Computed values

In experiments on Nb (Im-3m), the band gap is 0 eV (a metal, no gap). TPSS predicts that Nb has a calculated band-gap energy of 0.00 eV.

DFT-PBEsol gives Mn2C in Pnnm, no. 58 (uniaxial strain ε = +1.6% along [010]) a calculated band-gap energy of 0.00 eV.

WC gives Al5InSb2As4 in P3m1, no. 156 a calculated band-gap energy of 0.45 eV.

DFT-PBEsol predicts that Ag2Zn2AlGaTe6 in P1 has a calculated band-gap energy of 0.29 eV.

revTPSS gives Mo2IrCo5 in Amm2, no. 38 a calculated band-gap energy of 0.00 eV.

As measured, Kr (solid, Fm-3m) has a band gap of 11.6 eV (single crystal). B3PW91 gives Kr in Im-3m, no. 229 a calculated band-gap energy of 9.22 eV.

HSE12 predicts that Ge2SnSiO8 in Pmmm, no. 47 has a calculated band-gap energy of 4.13 eV.

vdW-DF-cx gives KLaSiSe2S2 in P21 a calculated band-gap energy of 2.57 eV.

DFT (LDA) gives Ta2NbB4 in Immm a calculated band-gap energy of 0.00 eV.

PBEsol+DMFT gives ScMnPt2 in P4/mmm, no. 123 ((001)-plane biaxial strain: -1.2%) a calculated band-gap energy of 0.00 eV.

DD-RSH-CAM gives CH4N2Te in Pnma a calculated band-gap energy of 4.93 eV.

HSE06+D3 predicts that C4H4O2 in P21 (+3% biaxial strain in the (001) plane) has a calculated band-gap energy of 5.02 eV.